With r²SCAN, we obtain for Cu2WO6 (Fddd, no. 70) a net spin moment of 0.00 μ_B/atom.
Calculations on CsCuHfS3(010) surface (Pnma, no. 62) with r²SCAN yield a surface energy of 0.45 J/m².
Calculations on KBaZnInO4 (I-4, no. 82) with r2SCANh yield a net spin moment of 0.00 μ_B/atom.
Calculations on Zr2CO6 (P-1, no. 2) with r2SCAN+rVV10 yield a calculated smallest direct band-gap energy E_g,dir of 4.36 eV.
Calculations on CaSc2Ni (P4/nmm) with r²SCAN yield a mass density of 3.07 g/cc, a decomposition energy (negative if stable) of 90 meV/atom, a cohesive energy E_c of 3.86 eV/atom and a DOS at the Fermi level of 0.77 per eV per atom.
With r2SCAN+rVV10, we obtain for NpPd2Sb (P63/mcm) (remark: the magnetic order is undecided) a largest atomic magnetic moment of 3.64 μB, a saturation magnetic polarisation J_s of 0.19 T and an unsigned degree of spin polarisation at E_F of 6 %.
Calculations on Cd3BeTe4 (Pmn21, no. 31) with HSE yield a net spin moment of 0.00 μ_B/atom.
Calculations on InNbO3 (P-1, no. 2) with r²SCAN yield a volume per atom of 14.4 Å3/atom.
With r2SCAN+rVV10, we obtain for Ni2Cr2Se5 (P3, no. 143) a heat of formation of -0.61 eV/atom.
Calculations on V5Mn2Zn3 (Pmma) with r²SCAN yield a mass density of 6.85 g/cc, a decomposition energy (negative if stable) of 31 meV/atom and a DOS at the Fermi level of 0.53 per eV per atom.
With r²SCAN, we obtain for Cd7CoCr22S40 (C2, no. 5) a net spin moment of 0.93 μ_B/atom.
With r2SCAN+U+rVV10, we obtain for CdMnGeO4(100) surface (Pnma, no. 62) a VBM depth below vacuum of 4.50 eV.